According to optB88-vdW//rev-vdW-DF2, PF adsorbate on Ni-terminated δ-Ni2Si(100) (lattice axes b < a < c) (remark: the same calculation in rev-vdW-DF2 missed its lab check) has a formation energy (against HF(g), PH3(g) and H2(g)) of -1.58 eV.
According to PBEsol on HSE06 geometries, C on N's site next to Ge on Si's site in beta-Si3N4 [P63/m] (charge 0, spin 1/2, on the N site with 3 Si at a mean 1.73 Å, about Cs symmetry, nucleus: Ge with 3 N at 1.82 Å and 1 C at 1.86 Å, part of the defect, 1.86 Å from the atom with the most spin) has a quadrupole coupling eQVzz/h of ⁷³Ge of 39.6 MHz and a net spin on the atom (in its Voronoi cell) of 0.010 electrons.
According to ωB97M-V//ωB97X-D3(BJ), the Rh(CO) + NH3 dissociation channel of the isolated Rh(CO)(NH3) molecule (remark: not checked against measurements) has a bond dissociation energy at 0 K of 1.25 eV.
According to r²SCAN+rVV10//rev-vdW-DF2, the dissociation step *CH2CH → *CH2 + *CH on the (100) facet of TiN terminated by both N and Ti (remark: not checked against measurements) has a reaction energy (each species adsorbed separately) of 1.71 eV.
At the DFT-r2SCAN level, Cl substituting for Si at the metastable form of the coincidence interface of C54 TiSi2(001) with N-terminated wurtzite AlN(000-1) (one solute atom per 0.79 nm², matched at 4:9 surface cells, rotated by 0.1°, AlN strained by 2.5% and 1.9%, with a the shortest axis and c the longest) (remark: not checked against measurements; an idealized interface, with no sites tried inside the AlN; the clean interface may be only metastable; the conductor would break within itself first; includes a transfer of charge that parted faces wouldn't have) shows a free-surface segregation energy from a substitutional site in bulk TiSi2 (negative if bound) (solute on the AlN fracture surface) of -1.65 eV.
At the HSE06-D3//r²SCAN+rVV10 level, RuO4 on the bare (101) surface of anatase TiO2 (molecular adsorption, coverage 0.86 nm⁻²) (remark: not checked against measurements) shows an adsorption energy (negative if bound) of -0.81 eV.
According to DFT-r2SCAN, an O atom (neighbours Zn at 2.09 Å (which has 3 O), In at 2.12 Å (5 O), In at 2.15 Å (6 O), In at 2.20 Å (6 O); 2.58 Å from the defect) at an O vacancy holding one H (charge +1; as H on metal; the missing O was bonded to 1 In, 1 Ga and 2 Zn; nearest metals Zn at 1.8 Å, Zn at 2.1 Å, In at 2.5 Å, Ga at 2.9 Å and Zn at 3.4 Å) in amorphous In-Ga-Zn-O (In:Ga:Zn = 4:2:3) (remark: not checked against measurements; a learned potential made the glass; without the cell's charged background, about 0.2 eV higher per unit of positive charge; with the core hole its sign may differ) has an initial-state O 1s binding-energy shift (relative to its element's mean in the defect-free film) of 0.42 eV and an initial-state O 1s binding-energy shift (relative to the same atom without the defect) of 0.35 eV.
At the DFT-HSE06 level, interstitial-type H defect near the boundary of non-crystalline SiO2 on non-crystalline InGaZnO4 (on the a-InGaZnO4 side, 6.0 Å from interface 2, bonds: 1 O at charge +1, 1 In and 1 Zn at charge -1) (remark: one site in one model; one charge is only metastable; not converged with the cell's size; this method missed its lab check) shows a transition level above valence band of amorphous InGaZnO4 (+1/-1) of 3.68 eV, a transition level below conduction band of amorphous InGaZnO4 (+1/-1) of -1.05 eV, a transition level above valence band of amorphous SiO2 (+1/-1) of 4.86 eV and a transition level below conduction band of amorphous SiO2 (+1/-1) of 2.62 eV.
At the scalar-relativistic r²SCAN level, the Na–Ti pair (neutral atoms, isolated) (lowest electronic state identified) shows a highest occupied orbital energy (2.6 Å apart) of -2.70 eV.
At the scalar-relativistic LDA level, the Zn–Tc pair (neutral atoms, isolated) (head-on approach along the lowest potential curve found, at the stated c.m. energy) (remark: not checked against measurements) shows a distance of closest approach (at 1000 eV) of 0.609 Å and a distance of closest approach (at 3000 eV) of 0.4349 Å.
According to HSE06 on r²SCAN geometries, an O atom (bonded to 3 In and 1 Zn; 2.97 Å from the defect) at interstitial H (charge -1; as H on metal; nearest metals In at 2.0 Å, In at 2.0 Å, In at 2.5 Å, In at 3.0 Å and Zn at 3.1 Å) in amorphous In-Ga-Zn-O (In:Ga:Zn = 10:1:1) (remark: such values missed their lab check; a learned potential made the glass; usually not the lowest form at this charge) has a quadrupole coupling C_Q of ¹⁷O of 2.86 MHz.
According to HSE06-D3(BJ)//r²SCAN+rVV10, the etch reaction NiCl2(s) + CH3SH(g) → NiCl(SCH3)(g) + HCl(g) of NiCl2(s) [R-3m] (remark: only r2SCAN+rVV10 has a lab check's verdict) has an overall reaction energy per atom removed of 2.96 eV.